Calculations on imidazole adsorbed on bare β-Mo2N(001) (undissociated, 0.69 molecules/nm²) with r²SCAN+rVV10 (remark: the surface is metastable, as it has a lower form) yield a Q_Bader(adsorbate), net of -0.93 e and an adsorbate-induced work-function shift, Δφ of -0.16 eV.
With HSE06 on r²SCAN geometries, we obtain for a Ga atom (bonded to 4 O; 2.70 Å from the defect) at interstitial H (charge -1; as a hydroxyl; nearest metals Ga at 2.3 Å, Zn at 2.5 Å, Ga at 2.7 Å, Ga at 2.8 Å and Zn at 3.0 Å) in amorphous InGaZnO4 of low density (4.75 g/cm³) (remark: such values missed their lab check; a learned potential made the glass; it may ionize in a larger cell; metals trap two of the electrons, and in HSE06 such forms are almost never as stable as charge +1; includes a lasting rearrangement of the glass) a nuclear quadrupole coupling constant C_Q of ⁷¹Ga of 19.5 MHz.
With RPA+rSE@PBEsol//r²SCAN+rVV10, we obtain for HCl adsorbed on α-cristobalite SiO2(101) with 4.9 Cl per nm² (coverage 0.61 per nm², intact) (remark: not checked against measurements) an E_ad (negative values indicate attraction to the surface) of -0.17 eV.
With PBEsol ΔSCF on r²SCAN geometries, we obtain for Si-site Bi in beta-Si3N4 (charge -1, atom: Si with 4 N at 1.62 to 1.78 Å, 2.9 Å from the defect) (remark: such values missed their lab check; the frozen core may make Si's shifts 10 to 20% too large) a Si 2p core-electron binding energy shift (ΔCEBE) relative to the pristine lattice of -1.44 eV.
With harmonic transition-state theory on optB88-vdW//rev-vdW-DF2, we obtain for the dissociation of adsorbed Ti(C6H6)(NH3) into adsorbed Ti(C6H6)(NH2) and H on the N/Ti-terminated TiN(100) surface (remark: the same calculation in rev-vdW-DF2 missed its lab check on barriers) a log10 of the rate constant of the forward reaction in s⁻¹ at 200 °C of 9.4, a log10 of the rate constant of the forward reaction in s⁻¹ at 300 °C of 10.0, a log10 of the rate constant of the forward reaction in s⁻¹ at 400 °C of 10.3 and a log10 of the reverse reaction rate per site in s⁻¹ at unit coverages and 300 °C of 3.2.
With CCSD(T)//ωB97X-D3(BJ), we obtain for the gas-phase dissociation Si(O)Me2 → SiMe2 + O (remark: not checked against measurements) a ΔE_diss(0 K) of 6.54 eV.
With r²SCAN+rVV10, we obtain for one H2O molecule in amorphous SiOCN containing 11 atomic percent hydrogen (modeled as Si40O40N18C10H14) (guest in the most stable position of one cell, its centre 2.21 Å from the nearest atom of the empty glass, nearest guest–host pair H–O at 1.85 Å) (remark: not checked against measurements; the glass is a bond-switching model; for the intact gas, which may also react with the glass) an incorporation energy E_inc (free-gas reference, negative means bound) of -0.80 eV and a ZPE correction to the solution energy of 0.10 eV.
With optB88-vdW//rev-vdW-DF2, we obtain for PFO adsorbed on the Ru (0001) facet (remark: the same calculation in rev-vdW-DF2 missed its lab check) a formation energy with H2O(g), PH3(g), HF(g) and H2(g) as reference species of -2.68 eV.
Calculations on SiBr2N(CH3)2 adsorbed on Si-terminated C54-TiSi2(111) with rev-vdW-DF2 yield an adsorbate net charge from Bader charge analysis of -0.63 e, a ΔΦ (after minus before adsorption) at one adsorbate per 1.36 nm² of -0.15 eV and an upper end of the adsorbate's harmonic vibrational spectrum of 3040 cm^-1.
Calculations on gaseous W(NH2)2 (name: diamidotungsten) with binary-encounter-Bethe (BEB) theory on Hartree-Fock orbitals with an ωB97M-V threshold (remark: not checked against measurements; Hartree-Fock's electronic state may differ from DFT's; a ground state's spin is unsure) yield a total ionization cross section at an incident electron energy of 50 eV of 10.7 Å², a total ionization cross section at an incident electron energy of 70 eV of 11.1 Å², a total ionization cross section at an incident electron energy of 100 eV of 10.7 Å², a total ionization cross section at an incident electron energy of 200 eV of 8.47 Å², a total ionization cross section at an incident electron energy of 500 eV of 4.98 Å² and a total ionization cross section at an incident electron energy of 1000 eV of 3.02 Å².
Calculations on ruthenium at the Σ5 (310)[001] symmetric tilt grain boundary in bcc molybdenum (A = 0.78 nm² per solute) with RPBE (remark: only its sign in r2SCAN was checked against measurements) yield a Rice-Wang change in cleavage work per impurity atom (negative when embrittling), impurity at its minimum-energy site on either cleaved surface of -0.28 eV.
Calculations on the reaction 1/2 O2(g) → O(surface) on Rh(100) surface carrying 13.9 adsorbed oxygen atoms per nm², with no termination before adsorption (lateral cell area of 1.15 nm²) with RPBE//r²SCAN+rVV10 (remark: r2SCAN+rVV10 missed its lab check; a rebuilt layer, which a real surface needn't reach) yield a coverage-averaged reaction energy, 0 → this coverage of -1.18 eV and a mean ΔE_rxn from 10.5 nm⁻² up to this coverage of -0.72 eV.
Calculations on the recoil ejection of SiH from the surface of H/Si(100) at a coverage of 5.1 nm⁻² (substrate initially bare with p(2×2) buckled dimers) (center-of-mass impulse on SiH along the outward normal, with its Si atom 1.39 Å below the highest atom and 3 Si-Si bonds to the substrate, cell area 1.18 nm², T = 0 K) with RPBE on r²SCAN geometries (remark: the same calculation in r2SCAN missed its lab check on differences between elements' cohesive energies) yield a frozen-geometry removal energy E_rem of neutral SiH of 6.28 eV.
Calculations on Hf-site Pb in monoclinic HfO2 (net magnetization 0 μB (q = 0), 1 μB (q = -1)) with HISS (remark: one charge is never the lowest (negative U); the host also self-traps holes; such values missed their lab check) yield a FWHM at 0 K of the luminescence from hole capture by a centre of charge -1 of 0.62 eV.
Calculations on substitutional F on the O site in amorphous Ga-Zn-O (Ga:Zn = 5:1) (O site, d(O–Ga) = 1.81, 1.84 Å and d(O–Zn) = 2.08 Å in the pristine structure, E_F = E_CBM, chemical potentials from ½F2 and ½O2) with HSE06 (remark: a learned potential made the glass; not checked against measurements; one site in one model) yield an E_form, charge state +1 of 0.33 eV and an E_form, charge state -1 of 0.51 eV.
Calculations on the reaction MoCl4* → MoCl3* + Cl* (further dissociation; following MoCl5 → MoCl4* + Cl*; the grafted Mo is bonded to four W of the surface) on clean (110) surface of W (1.13 nm² slab cell) with r²SCAN+rVV10 (remark: not checked against measurements; a structure isn't fully relaxed) yield a reaction energy (ΔE_rxn) of 0.07 eV.